Ba2Rh3PdSb4 (P-4m2, No. 115), recoil-free γ-ray resonance absorption by antimony-121; r2SCAN meta-GGA; mean isomer shift against InSb: 1.04 mm/s
stumpflite (PtSb); r2SCAN meta-GGA; resistivity times mean free path along worst axis: 11.2 ×10⁻¹⁶ Ω m²
LaNi4Rh (Cmmm); r2SCAN meta-GGA; site moments (La): -0.08 μB; site moments (Rh): 0.36 μB
TiTaPt2 (P4/mmm, No. 123); r2SCAN meta-GGA; site moments (Ti): 0.62 μB
Ba5Mg4In4 (I4/m, No. 87); r2SCAN meta-GGA; volume: 35 Å³/atom
La6Ge2AsSe3 (C2/m); r2SCAN+rVV10; wavelength (dip in reflectance): 600 nm; reflectance (dip in reflectance): 28 %
Ba3ZrTi2O9 (P-3m1, No. 164); r2SCAN meta-GGA; electron mass (in the ab plane): 0.78 m_e; electron mass (along c): 0.79 m_e
Sr2Ni2Sn2N (C2/m, No. 12); r2SCAN meta-GGA; reflectance (450 nm): 45 %; reflectance (550 nm): 49 %; reflectance (633 nm): 50 %; reflectance (650 nm): 51 %